Computed values

LDA run on iron titanium silicide Fe₃TiSi₂ (space group P-3m1, #164) (remark: doubtful: it includes the strain energy of another functional's geometry) finished: formation energy referenced to the Pm-3m phases of FeSi and FeTi = -179.0 meV atom⁻¹